Calculated properties

r²SCAN run on calcium thioaluminate (CaAl2S4) in Fddd finished: isochoric specific heat at 298 K = 0.675 J/(g K)
r2SCAN+U run on CsVOF3 in Pbam finished: isochoric specific heat at 298 K = 0.485 J/(g K)
r2SCAN+U+rVV10 run on VF3·3H2O in R3m finished: isochoric specific heat at 298 K = 1.08 J/(g K)
r²SCAN run on BaAgPdF6 in P1 finished: isochoric specific heat at 298 K = 0.430 J/(g K)
r²SCAN run on SrCaCu2F8 in I-4 finished: isochoric specific heat at 298 K = 0.640 J/(g K)
r²SCAN run on Tm2O3 in Ia-3 finished: isochoric specific heat at 298 K = 0.260 J/(g K)
r2SCAN+U run on BaCo4Sb2O12 in I4/m finished: isochoric specific heat at 298 K = 0.408 J/(g K)
r2SCAN+rVV10 run on MgCd2ZnSe4 in I-4 finished: isochoric specific heat at 298 K = 0.300 J/(g K)